DFT results

Rb₂Ag₂SeTe (P6̄m2) was studied in DFT-LDA, where its cell volume per atom equals 29 Å^3/atom.
SrHfCu₄Al₂ (P6̄m2) was studied in MACE-MPA-0 (machine-learned potential), where its elastic stiffness constant C44 equals 36.83 GPa, its Poisson's ratio from the Hill-averaged bulk and shear moduli equals 0.278, its v_L (polycrystal) equals 4.181 km/s, its transverse sound velocity v_t of the polycrystalline aggregate equals 2.318 km/s and its Debye temperature from elastic constants equals 293.3 K.
Within r2SCAN meta-GGA, KAuBr₂ (P6₃/mmc) is found to have a cell volume per atom of 44 Å^3/atom.
Within DFT (PBEsol), CaLi2 (Fd-3m) (on the lattice of CaAl2) is found to have a λ_ep of 0.497 and an electron MFP at room temperature of 4.107 nm.
Within r2SCAN meta-GGA, zirconium(IV) selenide (I4̄2d) is found to have a cell volume per atom of 34 Å^3/atom.
Within DFT (PBEsol), Zr₂Si₃C₄Ge (I4̄m2) is found to have a cell volume per atom of 14 Å^3/atom.
Within DFT (PBEsol), RbNaSe (P4/nmm) is found to have a Debye temperature from elastic constants of 192.3 K.
Within rev-vdW-DF2, Sr4PbS5 (I4/m) is found to have a hole eff. mass (directional harmonic avg.) of 0.427 m_e.
CaMnSi2O6 (R-3) was studied in DFT-LDA, where its magnetic moment equals 0.5 μB per atom.
Within PBEsol+DMFT, MnFeIr₆Al₄ (C2/m) is found to have a highest long-lived on-site d-electron moment in the paramagnetic (PM) phase of 3.749 Bohr magnetons and an instantaneous d-shell moment (maximum over sites) of 3.884 Bohr magnetons.
Within TPSS, Hf₃ZrCN₃ (I4mm) is found to have a DOS within ~0.2 eV of E_F of 0.263 states/eV per atom.
Within r2SCAN meta-GGA, TbSCl (P4/nmm) is found to have a formation energy from the elements of -2.3 eV atom⁻¹.
Within r2SCAN meta-GGA, LiNbRhGa (F4̄3m) is found to have a mean κ_lat (T = 300 K) of 29.06 W/(m·K) and an average κ_L at room temperature (isotopically pure) of 30.50 W/(m·K).
Within HSE06 hybrid DFT, VFeSb (P6₃/mmc) (remark: doubtful) is found to have a spin polarisation near the Fermi level of 13.08 % and a highest spin magnetic moment among all atomic sites of 2.566 Bohr magnetons.
Experimentally, unstrained MgSiO3 (enstatite, Pbca) has a band gap of 8.8 eV (300 K, normal-incidence specular reflectance). magnesium metasilicate post-perovskite (Cmcm) (+2% uniaxial strain parallel to [010]) was studied in HSE06 hybrid DFT, where its calculated min. direct gap equals 6.811 eV.
Within MACE-MPA-0 (machine-learned potential), TaW₂Mo₂C₅ (P3m1) is found to have a lowest zone-center optical phonon frequency (negative if imaginary) of 65.88 1/cm.
Rb₂ZnGeSe₄ (I4̄2m) was studied in TM, where its formation energy from the elements equals -0.9 eV atom⁻¹.
TiNbCN (P4/mmm) was studied in r2SCAN meta-GGA, where its bulk modulus K equals 301 GPa.
V₄Pt (R3̄m) was studied in r2SCAN meta-GGA, where its lowest zone-center optical phonon frequency (negative if imaginary) equals 153.6 1/cm.
Within DFT (PBEsol), HfZrTi₂Ta₄Ge₄ (Amm2) (at p = 8 GPa) is found to have a cell volume per atom of 17 Å^3/atom.
Within DFT-LDA, TaSn (I4/mmm) (at the lattice parameters of VSn) is found to have a DOS within ~0.2 eV of E_F of 0.789 states/eV per atom and a Fermi velocity averaged over the Fermi surface of 4.044 10⁵ m/s.
Within HSE06 hybrid DFT, ReAlPb (I4mm) is found to have a formation energy from the elements of 0.3 eV atom⁻¹.
Within DFT (PBEsol), InAu₂AsSe₄ (P1) is found to have a lowest zone-center optical phonon frequency (negative if imaginary) of 25.99 1/cm.
Within vdW-DF3-opt1, SrPb₂Bi (P4/mmm) is found to have a cell volume per atom of 31 Å^3/atom.